Calculated properties

Q: What does DFT (PBE) give for the (100) surface of monoclinic Y2O3 (C2/m) (18.2 Å film)?
A: The ionization energy is 4.96 eV.